Computed values

sapphire (aluminum oxide), Ta at an interstitial site (Ta_i), charge 0, spin 1/2, about C1 symmetry, nucleus: Al with 5 O at 1.84 to 2.09 Å, 2.58 Å from the atom with the most spin by hybrid DFT (HSE06) (remark: the isotropic part lacks core polarization) → smallest-magnitude principal value of the ²⁷Al hyperfine tensor -84.7 MHz, ²⁷Al principal hyperfine constant A_ii (middle in magnitude) -86.0 MHz, largest-magnitude principal value of the ²⁷Al hyperfine tensor -89.8 MHz
wurtzite aluminum nitride (No. 186), Si–O defect pair (Si_Al–O_N), charge -1, spin 1/2, about Cs symmetry, nucleus: Al with 4 N at 1.86 to 1.89 Å, 3.04 Å from the atom with the most spin, mean of 2 alike by hybrid DFT (HSE06) (remark: the isotropic part lacks core polarization) → smallest-magnitude principal value of the ²⁷Al hyperfine tensor 23.2 MHz, ²⁷Al principal hyperfine constant A_ii (middle in magnitude) 23.5 MHz, largest-magnitude principal value of the ²⁷Al hyperfine tensor 26.3 MHz